Compound  Symmetry  System  Method  Remark  Result
amorphous In-Ga-O with In:Ga = 1:1  -  O atom (of a hydroxyl; neighbours In at 2.14 Å (which has 5 O), In at 2.19 Å (5 O), In at 2.34 Å (5 O); H at 1.020 Å; 1.02 Å from the defect) at interstitial H (charge -1; as a hydroxyl; nearest metals Ga at 2.5 Å, In at 2.5 Å, In at 2.7 Å, In at 2.7 Å and In at 2.8 Å)  r2SCAN  not checked against measurements; a learned potential made the glass; it may ionize in a larger cell; metals trap two of the electrons, and in HSE06 such forms are almost never as stable as charge +1; includes a lasting rearrangement of the glass; without the cell's charged background, about 0.2 eV higher per unit of positive charge; with the core hole its sign may differ  O 1s binding energy shift in the initial-state approximation, relative to the O mean in the pristine film 0.70 eV; initial-state ΔBE(O 1s) vs. the same atom without the defect 1.15 eV
[Fe(C2H3O2)2(H2O)4] in water  -  octahedral, quintet, ligand bound by 2 carboxyl O; ligand, in any protonation state: acetate  B3LYP-D4/C-PCM with 12 explicit outer waters  -  Fe–O(ligand carboxyl) bond distance (mean) 2.128 Å; mean Fe–O(H2O) bond length 2.192 Å; number of hydrogen bonds donated to outer-sphere water molecules 6; number of H-bonds accepted from outer-shell waters 6
reaction Ni(Cp)* → Ni(cyclo[CCHCHCHCH])* + H* on Si-terminated NiSi2(111) precovered with 15.6 Ni per nm²  -  simulation cell of 1.15 nm² in the surface plane  r2SCAN+rVV10//rev-vdW-DF2  the same calculation in rev-vdW-DF2 missed its lab check on clean surfaces' barriers  activation energy from the adsorbed reactant 0.91 eV; reverse activation barrier from the separately adsorbed products 0.16 eV
HBr-covered tetragonal SrTiO3(001), SrO-terminated, at 9.9 HBr per nm², starting from the bare surface  -  lateral cell area of 1.21 nm²  r2SCAN+rVV10  a lower structure may exist; a rebuilt layer, which a real surface needn't reach; from a provisional projection  mean ICOHP of the intact back bonds to Sr, Ti before the modification (surface O bonded to 1 H of the added atoms) -2.69 eV; mean ICOHP of the intact back bonds to Sr, Ti after the modification (surface O bonded to 1 H of the added atoms) -2.01 eV
excess Ti atom in non-crystalline Si3N4  -  charge state +2, E_F at midgap, averaged over the lowest-energy site of each cell  r2SCAN  not checked against measurements; a learned potential made the glass; the guest binds to a flaw of the glass in some cells; charge or spin leaves the guest in some cells  E_sol vs. bulk Ti 0.25 eV; solution energy relative to a free Ti atom -4.40 eV
TaN  P-6m2  free-standing 1.3 nm thick (0001) film, 9 atomic layers, both faces Ta-terminated, with 6.7 Cl atoms/nm² adsorbed in an ordered layer on the top face, 300 K, current along [1-100]  RPBE on rescaled r2SCAN geometries  not checked against measurements; a slightly lower magnetic state may exist; the adsorbed atoms are so close that they probably repel and overlap  G_ball/W 4.72 G₀/nm; ballistic Landauer conductance per cross-sectional area G/A 0.279 ×10¹⁵ S/m²; ballistic conductance per unit area normalised by its bulk value 6.75; conductivity normalised by its bulk value at the same constant τ 5.59
originally bare (0001) face of alpha-Al2O3 after uptake of 7.3 HBr molecules per square nanometer  -  removal of one surface atom as AlBr3(g), lateral cell area of 1.37 nm²  RPBE//r2SCAN+rVV10  not checked against measurements; a rebuilt layer, which a real surface needn't reach; an upper bound  lowest removal energy found among the sites, with any ligands supplied by the surface -0.11 eV
the gas-phase ion-pair formation e⁻ + PtCl2(cod) → PtCl(cod)⁺ + Cl⁻ + e⁻  -  cod: 1,5-cyclooctadiene  PBE0-D3(BJ)//ωB97X-D3(BJ)  not checked against measurements  thermodynamic threshold energy at 0 K 6.79 eV
interstitial H close to the a-SiO2/(010)-oriented β-Ga2O3 interface  -  depth of 1.6 Å in amorphous SiO2 from interface 2, 1 O neighbor(s) in charge state +1, 1 Ga neighbor(s) in charge state -1  HISS  one site in one model; a metastable level in HSE06; the H stays a proton, with its electrons on the stack's own atoms; the same calculation in HSE06 missed its lab check  (+1/0) defect level above E_V of β-Ga2O3 5.24 eV
C-for-N substitution in a monoclinic HfO2(010) stack with TiN(001) electrodes on both sides and 7.5 extra O per nm²  -  interface 1, first electrode layer from the oxide, 5 titanium neighbours, N = 9.4×10¹³ cm⁻²  PBEsol  one site in one model; not checked against measurements  defect formation energy (DFE) at the electrode's E_F, w.r.t. C(graphite) and molecular N2 2.60 eV
β-Si3N4(0001) functionalized with NH2 at 6.0/nm² and NH at 6.0/nm²  -  band of the Si-N stretch of NH2 bonded to Hf and Si (4 modes per cell) at the reacting site after the step N-HfCl3* + N2H4 → N-HfCl2(NHNH2)* + HCl (earlier: HfCl4 binds at N-H and loses Cl as HCl), lateral cell size 1.5 nm²  r2SCAN+rVV10  such values missed their lab check in r2SCAN+rVV10; the product may have lower forms  ω_harm (intensity-weighted mean) 803 cm-1; harmonic frequency ω of the deuterated analog (D for H) 788 cm-1
Si2N2O in non-crystalline form  -  reaction Si-O + H2S → Si-SH + H-O of one molecule with one Si-O bond, attack at Si bearing 3 O and 1 N, leaving O 2-fold coordinated by Si with a 120° bond angle, one 1.63 Å bond chosen for low TS and product energies  transition-state theory on r2SCAN+rVV10  not checked against measurements; a learned potential made the glass; the attacked bond doesn't fully break; no tunnelling or back reaction  log10 of the pre-exponential factor in s⁻¹ at 900 °C, including the zero-point contribution 13.0
the aqueous cleavage of the Si-N bond of Si(OH)3-NHSiH3 (a cluster model of silicon nitride) by water  -  4 further explicit waters, in pure water, an alternative to the lowest path found, associative path  LC-ωPBE-D3(BJ)/SMD//B3LYP-D4  this method missed its lab check; ωB97M-V's Si-N barriers are far below those from measured etch rates  activation free energy at 25 °C (largest rise from the reactants or any earlier minimum) 90.5 kJ mol⁻¹
hydroxylated wurtzite ZnO(0001), with 5.6 bridging OH per nm²  -  C atom (in C7H19N2Sn; bonded to H, 2 C and Sn) of the adsorbed product of the step O-H* + Sn(iPr)(NMe2)3 → O-Sn(iPr)(NMe2)2* + HNMe2, coverage 0.92 per nm²  PBEsol ΔSCF on r2SCAN+rVV10 geometries  its lab check passed, but had no case like this; the slab has an unscreened polarization field; the slab's own field lowers the top's lines by roughly 0.2 eV against the substrate's; the product may have lower forms  C 1s BE (vs. E_vac of the adsorbate-free surface, one-point calibration to experiment) 288.24 eV
CHC(O)CHCO + O → CC(O)CHCO + OH reaction with all species adsorbed on Rh(100)  -  -  RPBE//rev-vdW-DF2  -  reaction barrier referenced to the separately adsorbed reactants 0.99 eV
m-HfO2(-111) surface without adsorbates  -  band of the Hf-O stretch of O bonded to Hf and Mo (mixed with the Mo-O stretch of O bonded to three Hf and Mo; Hf-O stretch of O bonded to two Hf and Mo; one mode per cell) at the reacting site after the step MoO2Cl2 → MoO2Cl* + Cl*, lateral cell size 1.3 nm²  r2SCAN+rVV10  the product may have lower forms  average interatomic distance in the bonds that stretch 2.285 Å; Cartesian interatomic force constant along the bond 0.4 eV/Å²; fraction of the band's vibrational character from the assigned motion 25 %